| crystal | symmetry | system | theory | result |
|---|---|---|---|---|
| tetragonal KAg2SbS4 | I-42m | - | HSE | calculated minimum vertical gap between the valence and conduction bands 2.27 eV |
| tetragonal Li2MgSiTe4 | I-42m | - | a thermal average over PBEsol's bands (fitted to HSE06's, with spin-orbit coupling) | m*_cond (electrons, HSE06 bands) 0.431 m0 |
| rhombohedral Pr2Co14Al3 | R-3m | - | r²SCAN | enthalpy of formation -0.06 eV/atom |
| orthorhombic Y3Ge5 | - | - | r²SCAN | ρ 6.08 g/cm³; energy above the convex hull of competing phases 0 meV/atom; cohesive energy 4.75 eV/atom; electronic density of states at the Fermi level N(EF) 0.35 per eV per atom |
| rhombohedral AuAlSiO4 | R3c | - | r²SCAN | B0 68 GPa |
| monoclinic Fe3CrV4O16 | C2 | - | PBEsol+DMFT at 600 K with no U on the anions | E(α = 5 μm⁻¹) in DMFT (insulator) 2.3 eV; α(633 nm) from DMFT 2.9 per μm; reflectance at a wavelength of 633 nm from dynamical mean-field theory 20 %; PM-state gap in the DMFT optical-response calculation 1.5 eV; solar absorptance αs of the 200 nm insulating film (DMFT) 35 % |
| monoclinic Mg2Si5N8 | Cc | temperature: 300, grain: 1 | r²SCAN | c-axis phonon thermal conductivity κph at room temperature (Boltzmann transport equation, r²SCAN meta-GGA) 11.50 W m⁻¹ K⁻¹ |
| La2Zn3Al6 | P-62m | (0001) surface | r²SCAN | surface energy σ 1.30 J m⁻² |
| tetragonal TaIr8 | I4/mmm | (211) facet | r²SCAN | work function 4.91 eV |
| defect chalcopyrite HgAl2Te4 | - | - | DD-r²SCANH with spin-orbit coupling | calculated energy band gap 1.84 eV |
| orthorhombic La3AlS6 | Cmc2_1 | - | HSE06+D3 | net magnetic moment μ 0.00 μ_B/atom |
| Ag2HgGeSe2S2 | C2 | - | HSE | calculated energy band gap 0.90 eV |